First-principles data

According to r2SCAN meta-GGA, Ti7Ru (I4/mmm, #139) has an energy of formation of -0.1 eV/atom.
At the HSE06 hybrid DFT level, KNi2Se2 (I4/mmm, #139) (remark: doubtful: it relaxed to a cell whose proportions differ from the given one's by over 8%) shows an energy of formation of -0.5 eV/atom.
At the MS1 level, TaC2 (P6/mmm, #191) shows an energy of formation of 1.5 eV/atom.
According to r2SCAN meta-GGA, Ba2CaMgCd2N2As2 (Cm, #8) has an energy of formation of -0.7 eV/atom.
At the HSE06 hybrid DFT level, VMoP2 (P3m1, #156) (remark: doubtful: it includes the strain energy of another functional's geometry) shows an energy of formation of -0.8 eV/atom.
According to MACE-MPA-0 (machine-learned potential), Pd2NiSn4 (C2/m, #12) has an energy of formation of -0.3 eV/atom.
According to MACE-MPA-0 (machine-learned potential), Sn4Zn4Te3Se5 (Cmm2, #35) (Cmm2 ordering, 25% unlike pairs) (remark: doubtful: it includes the strain energy of another functional's geometry) has an energy of formation of -0.4 eV/atom.
According to r2SCAN+SOC, Zr3Ta5N6 (C2/m, #12) has an energy of formation of -1.2 eV/atom.
At the MS0 level, MoMnPt4Al2 (P4mm, #99) (remark: doubtful: it includes the strain energy of another functional's geometry) shows an energy of formation of -0.7 eV/atom.
According to PET-OMat-S (machine-learned potential), Ta2ReS2Se4 (P3m1, #156) (remark: doubtful: it includes the strain energy of another functional's geometry) has an energy of formation of -0.6 eV/atom.
At the PET-OMat-S (machine-learned potential) level, TiNbNiAl5 (P2, #3) shows an energy of formation of -0.3 eV/atom.
According to r2SCAN meta-GGA, MoV2Ge (Ama2, #40) has an energy of formation of -0.4 eV/atom.
At the HSE06 hybrid DFT level, U2Fe3Ge (P63/mmc, #194) (remark: doubtful: it includes the strain energy of another functional's geometry) shows an energy of formation of 0.4 eV/atom.
At the DFT-LDA level, Zr6AgAu (Pm-3) (remark: doubtful: it includes the strain energy of another functional's geometry) shows an energy of formation of -0.2 eV/atom.
According to r2SCAN+rVV10, ZrPd2Sb (P63/mmc, #194) has an energy of formation of -0.7 eV/atom.
At the DFT (PBEsol) level, NaHg2InS4 (Cm, #8) shows an energy of formation of -0.5 eV/atom.
According to MACE-MPA-0 (machine-learned potential), BaIr2Sn5 (Immm, #71) has an energy of formation of -0.3 eV/atom.
At the r2SCAN+rVV10 level, SrPbZn2O2S2 (P3m1, #156) shows an energy of formation of -1.6 eV/atom.
At the r2SCAN+SOC level, Lu5Cu4Al (P4/mmm) shows an energy of formation of -0.3 eV/atom.
At the r2SCAN+D3(BJ)-ATM level, Zr5NbC5 (C2/m, #12) shows an energy of formation of -0.9 eV/atom.
At the DFT (PBEsol) level, MnNi5 (P-62m, #189) shows an energy of formation of 0.0 eV/atom.
According to DFT-LDA, Cu3TaSe4 (I-42m, #121) (remark: doubtful: it includes the strain energy of another functional's geometry) has an energy of formation of -0.1 eV/atom.
According to r2SCAN meta-GGA, Pb2Hg2SnSe5 (R3m) (remark: doubtful: it includes the strain energy of another functional's geometry) has an energy of formation of -0.4 eV/atom.
According to r2SCAN meta-GGA, ZrPt6Al (P4/mmm, #123) has an energy of formation of -0.9 eV/atom.